Simulation summary

revTPSS gives a (110)-oriented slab of AlAs (t ≈ 14 Å, outermost As atoms replaced with N) (remark: doubtful: the gap is so narrow that the bands may be crossed or inverted) a computed band gap E_g of 0.07 eV.
PBE+D3 gives a (11-20) slab of hexagonal La2O2S (P-3m1) (film thickness 10.2 Å) a computed band gap E_g of 2.41 eV.
Experiment gives In (phase not stated) a band gap of 0 eV (a metal, no gap). r2SCAN+rVV10 gives In (Im-3m) a computed band gap E_g of 0.00 eV.
GGA-PBE gives a (010) slab of ordered Sn0.25Si0.75 (Fmm2) (9.7 Å film with H-terminated surfaces) a computed band gap E_g of 0.77 eV.
HSE06@PBE gives a (11-20) slab of ordered ZnS0.5Se0.5 (P3m1) (film thickness 3.9 Å) a computed band gap E_g of 3.93 eV.
In the lab, bulk PdSn (B31, Pnma) shows a band gap of 0 eV (a metal, no gap). GGA-PBE predicts that the (001) surface of PdSn (Pnma) (12.6 Å film) has a computed band gap E_g of 0.00 eV.
GGA-PBEsol predicts that a (11-20) film of ZrB2 (about 8 Å thick) has a computed band gap E_g of 0.00 eV.
GGA-PBEsol gives a (0001) slab of PtAu2Cu9 (P-3m1) (film thickness 19.2 Å) a computed band gap E_g of 0.00 eV.